DFT results

KLuP2S6 (Fdd2) by DFT-HSE06 -> calculated least direct gap 4.14 eV
YB3O6 (yttrium metaborate) (P1) by DFT-r2SCAN -> shear modulus 96 GPa, Young's modulus 235 GPa